At the HSE06 level, Cu3Sn2Bi (P63/mmc) shows a mean density of states in a window of roughly ±0.4 eV centred on E$_{F}$ of 0.346 states/eV per atom.
At the PBEsol level, the (001) surface of MgFeF4 (C2/c) (5.3 Å film) shows a surface energy γ of 0.61 J/m2.